Calculated properties

Task: estimate the r2SCAN+rVV10 result for Zr(NEtMe)4 adsorbed on fluorinated rutile SnO2(110), with 4.7 terminal F and 4.7 bridging F per nm² (non-dissociative adsorption, θ = 0.58 nm⁻²) (remark: a lower structure may have been missed; at best metastable, as a reacted form is lower in r2SCAN+rVV10).
Answer: nonlocal vdW term of the adsorption energy -0.92 eV